Calculated properties

Within DFT (r2SCAN), Sr2P7Br (#198) is found to have a highest polar longitudinal frequency of 468 cm-1.